the gas-phase protolysis Co(acac)2 + (CH3)3CNH2 → Co((CH3)3CNH)(acac) + Hacac, Hacac: acetylacetone (enol), acac: acetylacetonate by ωB97X-D3(BJ) -> interatomic distance R(Co-N) of the newly created bond in the first product 1.82 Å, MBO of the newly formed Co–N bond in product 1 0.97, Hirshfeld stockholder charge on the first product's cobalt atom 0.41 e, H-O bond length in the second product (bond formed by the reaction) 1.01 Å, MBO of the newly formed H–O bond in product 2 0.86